## Na₂La₄Ta₂S₁₁O [P1, #1], P = 3 GPa
r2SCAN results
low-frequency dielectric constant: 26.4